Computed values

At the HSE06 + SOC level, holes in Ag6SiO4(SeO4) (I41/amd) shows a Seebeck coefficient S at room temperature and doping concentration 1e+18 cm⁻³ of 519 uV/K, a Seebeck coefficient S at room temperature and doping concentration 1e+19 cm⁻³ of 323 uV/K, a Seebeck coefficient S at room temperature and doping concentration 1e+20 cm⁻³ of 143 uV/K and a Seebeck coefficient S at room temperature and doping concentration 1e+21 cm⁻³ of 25 uV/K.

According to r2SCAN+U, rhombohedral Mn$_{3}$TeO$_{6}$ (R$\bar{3}$) has a minimum Te–O interatomic distance of 1.93 Å and a minimum Mn–O interatomic distance of 2.11 Å.

At the r2SCAN meta-GGA level, CaPtSi3 (I4mm) (remark: In frozen waves, with the same functional and other k-points, the mode nearest to the one at 259 cm⁻¹ lies at 270, so that frequency is doubtful) shows a percentage change in lattice constant a for a volume change of 1% of 0.39 and a percent expansion of the c axis for 1% volume expansion of 0.22.

According to r2SCAN meta-GGA, orthorhombic CaSeO$_{4}$ (Cmce) (300 K) has a κ$_{lat}$ of 3.7 W/m-K, a k$_{L}$ (no isotope scattering) of 3.8 W/m-K, a κ$_{L}$ at 100 nm grain size of 3.0 W/m-K, a thermal diffusivity due to phonons of 1.7 mm²/s, an isochoric volumetric heat capacity of 2.22 MJ/(m³ K) and an anharmonic linewidth/frequency (heat-capacity-weighted, %) of 2.4.